Computed values

Within HSEsol, Cs2Te3 [Cmc21] is found to have a volume per atom of 43.9 Å³/atom. TlFe2Cl6 [P-31m] was studied in r²SCAN, where its volume per atom equals 27.2 Å³/atom.